aqueous conversion of [Sn(CH2N5)(OH)(H2O)2] (distorted seesaw, singlet, ligand bound by 1 ring N) to [Sn(CH2N5)(OH)(H2O)] (trigonal pyramidal, singlet, ligand bound by 1 ring N), balanced by liquid water; ligand, in any protonation state: 5-aminotetrazolate | ωB97M-V/SMD//B3LYP-D4 with no outer waters (remark: not checked against measurements) | change in standard Gibbs free energy at 25 °C: -0.7 kJ mol⁻¹
aqueous conversion of [TiO(C3H4O3)(OH)2]²⁻ (distorted trigonal bipyramidal, singlet, ligand bound by 1 alcohol O and 1 carboxyl O) to [Ti(C3H4O3)(OH)4]²⁻ (octahedral, singlet, ligand bound by 1 alcohol O and 1 carboxyl O), balanced by liquid water; ligand, in any protonation state: L-lactate | ωB97M-V/SMD//B3LYP-D4 with no outer waters (remark: not checked against measurements) | change in standard Gibbs free energy at 25 °C: 13.1 kJ mol⁻¹